Calculated properties

## Mg2CdZnO4 [P3m1, no. 156]
GW (G0W0 from PBE) results
calculated smallest direct gap: 1.765 eV